{"compound": "CoAl", "space_group": "P2/m", "method": "GGA-PBEsol", "remark": "doubtful: it includes the strain energy of another functional's geometry", "formation enthalpy [eV/atom]": -0.40, "expt.": "CoAl (CsCl type, Pm-3m): formation enthalpy = -26.4 kcal/mol"}
{"compound": "MnCo", "space_group": "P-6m2", "method": "GGA-PBE", "remark": "doubtful: it includes the strain energy of another functional's geometry", "formation enthalpy [eV/atom]": 0.05}
{"compound": "YSc₃InN₅", "space_group": "Cm", "method": "GGA-PBEsol", "formation enthalpy [eV/atom]": -1.56}
{"compound": "Si₂CSn", "space_group": "Pmm2", "method": "revTPSS", "remark": "doubtful: it includes the strain energy of another functional's geometry", "formation enthalpy [eV/atom]": 0.37}
{"compound": "Nb2WMoTe8", "space_group": "Pmm2", "method": "MACE-MPA-0 (machine-learned potential)", "remark": "doubtful: it includes the strain energy of another functional's geometry", "formation enthalpy [eV/atom]": -0.32}
{"compound": "LaFe₃Ni₂Ga", "space_group": "P6₃/mmc", "method": "GGA-PBE", "formation enthalpy [eV/atom]": -0.16}
{"compound": "ordered Hf₀.₅Ti₀.₅N", "space_group": "P-3m1", "method": "GGA-PBEsol", "formation enthalpy [eV/atom]": -1.56}
{"compound": "ordered In₀.₅Ga₀.₅Se", "space_group": "P6₃mc", "method": "PET-OMAD-S+D3(BJ) (machine-learned potential)", "formation enthalpy [eV/atom]": -0.45}